Computed values

Q: What does r²SCAN give for intermetallic BaPt (Cmcm, no. 63)?
A: The solar absorptance at zero transmittance is 56 %, the light transmittance τv of a 10 nm layer is 34 %, the hyperbolic window width is 0.00 eV and the average imaginary part of the interband relative permittivity (800–2500 nm) is 15.

Task: estimate the r²SCAN result for calcium silver phosphide (CaAgP) (P-62m, no. 189).
Answer: solar absorptance at zero transmittance 62 %, light transmittance τv of a 10 nm layer 38 %, hyperbolic window width 0.00 eV and average imaginary part of the interband relative permittivity (800–2500 nm) 1.7